DFT results

formula & case & theory & remark & result \\
\hline
amorphous In-Ga-Zn-O (In:Ga:Zn = 4:2:3) & O atom (bonded to 1 In, 2 Ga and 1 Zn at 1.86 to 2.17 Å), pristine structure from quench run 1 & HSE06 on r²SCAN geometries & such values missed their lab check; a learned potential made the glass & electric quadrupole coupling constant C_Q of the O-17 nucleus 3.08 MHz \\
amorphous InGaZnO4 (cooled at 270 K/ps) & O atom (bonded to 1 In, 2 Ga and 1 Zn; to 1 In, 1 Ga and 1 Zn without the defect; 2.71 Å from the defect) at an O vacancy holding two H (charge 0; as two H on metals; the missing O was bonded to 1 In, 1 Ga and 2 Zn; nearest metals Ga at 1.9 Å, Zn at 2.1 Å, Zn at 3.1 Å, In at 3.3 Å and In at 3.4 Å) & HSE06 on r²SCAN geometries & such values missed their lab check; a learned potential made the glass; includes a lasting rearrangement of the glass & electric quadrupole coupling constant C_Q of the O-17 nucleus 3.24 MHz \\
amorphous In-Ga-Zn-O (In:Ga:Zn = 1:3:2) & O atom (bonded to 1 In, 2 Ga and 1 Zn at 1.94 to 2.10 Å), pristine structure from quench run 3 & r²SCAN with semicore states & such values missed their lab check; a learned potential made the glass & electric quadrupole coupling constant C_Q of the O-17 nucleus -1.79 MHz \\
amorphous In-Ga-Zn-O (In:Ga:Zn = 5:1:6) & O atom (bonded to 2 In and 2 Zn at 2.05 to 2.26 Å), pristine structure from quench run 3 & LAK on r²SCAN geometries & such values missed their lab check; a learned potential made the glass & electric quadrupole coupling constant C_Q of the O-17 nucleus -3.40 MHz \\
amorphous In-Ga-Zn-O (In:Ga:Zn = 5:1:3) & O atom (bonded to 3 In and 1 Zn; 3.23 Å from the defect) at an O vacancy (charge +2; the missing O was bonded to 3 In and 1 Zn; nearest metals Zn at 2.1 Å, In at 2.5 Å, In at 2.8 Å, In at 2.9 Å and Zn at 3.2 Å) & r2SCAN & such values missed their lab check; a learned potential made the glass; includes a lasting rearrangement of the glass & electric quadrupole coupling constant C_Q of the O-17 nucleus -2.50 MHz; quadrupolar asymmetry parameter ηQ 0.67 \\
amorphous In-Ga-Zn-O (In:Ga:Zn = 10:1:1) & O atom (bonded to 3 In; 3.09 Å from the defect) at interstitial H (charge -1; as a hydroxyl; nearest metals In at 2.5 Å, In at 2.6 Å, In at 2.8 Å, In at 2.8 Å and Zn at 3.4 Å) & HSE06 on r²SCAN geometries & such values missed their lab check; a learned potential made the glass; it may ionize in a larger cell; metals trap two of the electrons, and in HSE06 such forms are almost never as stable as charge +1 & electric quadrupole coupling constant C_Q of the O-17 nucleus 6.35 MHz \\
amorphous In-Ga-Zn-O (In:Ga:Zn = 1:1:2) & O atom (bonded to 1 In and 2 Ga; 3.03 Å from the defect) at an O vacancy holding two H (charge 0; as two H on metals; the missing O was bonded to 1 In, 1 Ga and 2 Zn; nearest metals In at 1.9 Å, Zn at 2.4 Å, Zn at 2.4 Å, Ga at 2.7 Å and Zn at 3.4 Å) & r2SCAN & such values missed their lab check; a learned potential made the glass; includes a lasting rearrangement of the glass & electric quadrupole coupling constant C_Q of the O-17 nucleus 5.73 MHz; quadrupolar asymmetry parameter ηQ 0.52 \\
amorphous In-Ga-Zn-O (In:Ga:Zn = 2:1:3) & O atom (bonded to 1 In, 1 Ga and 2 Zn; to 1 In, 1 Ga and 1 Zn without the defect; 3.13 Å from the defect) at interstitial H (charge -1; as H on metal; nearest metals In at 1.8 Å, In at 2.5 Å, In at 2.9 Å, In at 3.2 Å and Zn at 3.3 Å) & r2SCAN & such values missed their lab check; a learned potential made the glass; usually not the lowest form at this charge & electric quadrupole coupling constant C_Q of the O-17 nucleus -2.09 MHz; quadrupolar asymmetry parameter ηQ 0.32 \\
amorphous In-Ga-Zn oxide (In:Ga:Zn = 4:1:1) & O atom (bonded to 3 In and 1 Ga; 3.33 Å from the defect) at an O vacancy (charge +2; the missing O was bonded to 2 In and 2 Zn; nearest metals In at 2.0 Å, Zn at 2.4 Å, In at 2.7 Å, Zn at 2.8 Å and In at 3.4 Å) & LAK on r²SCAN geometries & such values missed their lab check; a learned potential made the glass; includes a lasting rearrangement of the glass; the sign means little, as η is near 1 & electric quadrupole coupling constant C_Q of the O-17 nucleus 2.59 MHz \\
amorphous In-Ga oxide (In:Ga = 1:1) & O atom (bonded to 2 In and 1 Ga; 2.93 Å from the defect) at interstitial H (charge -1; as a hydroxyl; nearest metals Ga at 2.3 Å, In at 2.5 Å, In at 2.7 Å, In at 2.7 Å and In at 2.9 Å) & LAK on r²SCAN geometries & such values missed their lab check; a learned potential made the glass; metals trap two of the electrons, and in HSE06 such forms are almost never as stable as charge +1 & electric quadrupole coupling constant C_Q of the O-17 nucleus 5.32 MHz \\
amorphous In-Ga-Zn oxide (In:Ga:Zn = 3:1:2) & O atom (bonded to 3 In and 1 Ga at 2.00 to 2.45 Å), defect-free, quenched sample 6 & r2SCAN & such values missed their lab check; a learned potential made the glass & electric quadrupole coupling constant C_Q of the O-17 nucleus -1.97 MHz; quadrupolar asymmetry parameter ηQ 0.54 \\
amorphous In-Ga-Zn-O (In:Ga:Zn = 1:2:1) & O atom (bonded to 3 In and 1 Zn; 3.88 Å from the defect) at an O vacancy (charge 0; the missing O was bonded to 1 In, 1 Ga and 1 Zn; nearest metals Ga at 1.6 Å, Zn at 1.8 Å, In at 2.0 Å, Zn at 3.4 Å and Ga at 3.5 Å) & r2SCAN & such values missed their lab check; a learned potential made the glass & electric quadrupole coupling constant C_Q of the O-17 nucleus -2.50 MHz; quadrupolar asymmetry parameter ηQ 0.45 \\
amorphous In-Ga-Zn-O (In:Ga:Zn = 2:1:1) & O atom (bonded to 1 In, 1 Ga and 1 Zn; 2.07 Å from the defect) at interstitial H (charge +1; as a hydroxyl; nearest metals In at 2.6 Å, In at 2.8 Å, Ga at 2.8 Å, In at 2.9 Å and Ga at 3.1 Å) & r2SCAN & such values missed their lab check; a learned potential made the glass & electric quadrupole coupling constant C_Q of the O-17 nucleus 3.21 MHz; quadrupolar asymmetry parameter ηQ 0.87 \\
indium gallium oxide (amorphous, 1 In per 2 Ga) & O atom (bonded to 2 In and 1 Ga; 3.35 Å from the defect) at an O vacancy holding two H (charge 0; as two H on metals; the missing O was bonded to 1 In and 2 Ga; nearest metals Ga at 1.9 Å, In at 2.4 Å, In at 3.1 Å, Ga at 3.3 Å and Ga at 3.4 Å) & LAK on r²SCAN geometries & such values missed their lab check; a learned potential made the glass; includes a lasting rearrangement of the glass & electric quadrupole coupling constant C_Q of the O-17 nucleus 4.18 MHz \\
indium zinc oxide (amorphous, 1 In per 2 Zn) & O atom (bonded to 2 In and 2 Zn at 1.92 to 2.59 Å), pristine structure from quench run 2 & HSE06 on r²SCAN geometries & such values missed their lab check; a learned potential made the glass & electric quadrupole coupling constant C_Q of the O-17 nucleus 2.13 MHz \\
indium gallium oxide (amorphous, 3 In per 1 Ga) & O atom (bonded to 4 In; 2.38 Å from the defect) at an O vacancy (charge +2; the missing O was bonded to 4 In; nearest metals In at 2.3 Å, In at 2.3 Å, In at 2.5 Å, In at 3.0 Å and In at 3.2 Å) & r2SCAN & such values missed their lab check; a learned potential made the glass; includes a lasting rearrangement of the glass & electric quadrupole coupling constant C_Q of the O-17 nucleus 2.92 MHz; quadrupolar asymmetry parameter ηQ 0.53 \\